the Al(111)/w-Al0.67Sc0.33N(0001)/Al(111) capacitor in short circuit (8 cation planes thick, ordered alloy with zigzag chains of the rarer cation, fcc Al strained to fit the film, abrupt single-domain model, with 1/3 N removed and 1/3 O added for each outermost cation at its top interface, polarized toward the top interface) was studied in TASK on r2SCAN+rVV10 geometries (remark: not checked against measurements; an electrode reconstructed; an electrode reconstructed in the reference capacitor), where its n-type Schottky barrier shift at the top interface with respect to the stoichiometric case equals -0.77 eV.

a shorted capacitor of tetragonal (P4mm) PbTiO3 (001) between Pt(001) electrodes (17 cation planes thick, ending in TiO2, fcc Pt strained to fit the film, abrupt single-domain model, with Nb in place of all the outermost cations at its top interface, polarized away from the top interface) was studied in PBEsol on r2SCAN+rVV10 geometries (remark: not checked against measurements; a band edge may be pinned at the Fermi level), where its n-type Schottky barrier shift at the top interface with respect to the stoichiometric case equals -0.36 eV.

Within LDA on r2SCAN+rVV10 geometries, a polar Pca2_1 Hf0.5Zr0.5O2(111) slab between the (0001) faces of two ruthenium electrodes shorted together (6 cation planes thick, ordered alloy, hcp Ru strained to fit the film, abrupt single-domain model, polarization counted from cubic fluorite, with 1/4 O removed for each outermost cation at its top interface, polarized away from the top interface) (remark: not checked against measurements) is found to have an n-type Schottky barrier shift at the top interface with respect to the stoichiometric case of -0.14 eV.

a polar Pca2_1 Hf0.5Zr0.5O2(001) slab between the (110) faces of two tungsten electrodes shorted together (8 cation planes thick, ordered alloy, bcc W strained to fit the film, abrupt single-domain model, polarization counted from cubic fluorite, with 1/2 O added and 1/2 H added for each outermost cation at its top interface, polarized toward the top interface) was studied in r2SCAN+rVV10 (remark: not checked against measurements), where its n-type Schottky barrier shift at the top interface with respect to the stoichiometric case equals -0.28 eV.